First-principles data

| crystal | theory | remark | closest Ti(ads)–Si(surf) contact [Å] | shortest bond between an Ti atom of the adsorbate and an Ti atom of the surface [Å] | closest C(ads)–Si(surf) contact [Å] | closest C(ads)–Ti(surf) contact [Å] | closest Cl(ads)–Ti(surf) contact [Å] | Ti-C bond length of the adsorbed species [Å] |
|---|---|---|---|---|---|---|---|---|
| Ti(CH$_{2}$)Cl$_{3}$ on the Si/Ti-terminated C54 TiSi$_{2}$(131) surface (a < b < c setting) | rev-vdW-DF2 | some starts fell apart, so it may be short-lived | 2.47 | 2.97 | 1.84 | 2.44 | 2.38 | 2.37 |